Calculations on an O vacancy holding one H in amorphous SnO2 (charge 0, with H bonded to Sn at 1.77 Å, and 2.55 Å from the nearest O) with r2SCAN meta-GGA (remark: a learned potential made the glass) yield a Bader charge of H of -0.39 e.

Calculations on H_O in a-InSiO (In:Si = 5:1) (charge state 0, H bonded to two In atoms (1.93 and 1.99 Å), closest O 2.57 Å away from H) with r2SCAN meta-GGA (remark: a learned potential made the glass) yield a Bader charge of H of -0.44 e.

With r2SCAN meta-GGA, we obtain for (100) cleavage through a layer of interstitial H in Ga$_2$O$_3$ (gallium oxide) [C2/m] (β-gallia-type structure, axes b < c < a, β = 104°, 5.64 H per nm² or 1 per primitive cell of the plane, neutral cell, cut between atomic planes 1.83 Å apart, with O outermost on both sides, with H in the crystal before cleaving) a Bader charge of H of 0.63 e, a shortest H-O distance of 0.980 Å and an expansion normal to the sheet of 0.41 Å.

With r2SCAN meta-GGA, we obtain for H_O in a-SnZnO (Sn:Zn = 1:2) (charge state 0, H bonded to two Zn atoms (1.64 and 1.91 Å), closest O 2.48 Å away from H) (remark: a learned potential made the glass) a Bader charge of H of -0.44 e.

With r2SCAN meta-GGA, we obtain for substitutional hydrogen on an oxygen site, H_O, in amorphous indium aluminum zinc oxide (In:Al:Zn = 3:1:2) (total charge 0, r(H–Zn) = 1.85 Å, r(H–In) = 2.12 and 2.29 Å, r$_{min}$(H···O) = 2.51 Å) (remark: a learned potential made the glass) a Bader charge of H of -0.50 e.